Calculated properties

Nb2PdS5 (C2/m), electrons by r2SCAN + spin-orbit coupling (remark: The undoped crystal's own electrons and holes change the coefficient by 10 μV/K or more up to 10²⁰ per cm³ at 300 K, up to 10²¹ at 600 K and up to 10²¹ at 900 K, and the second set's often at heavier doping and lower temperature too. Those values, of which some even have their sign reversed, hang on the overlap, and on giving electrons and holes the same relaxation time. r2SCAN can close a real gap. HSE06 gives these bands no gap) => maximum power factor per unit relaxation time (PF/τ) at 300 K 2.0 ×10¹⁰ W/(m K² s), maximum power factor per unit relaxation time (PF/τ) at 600 K 4.2 ×10¹⁰ W/(m K² s), maximum power factor per unit relaxation time (PF/τ) at 900 K 5.5 ×10¹⁰ W/(m K² s)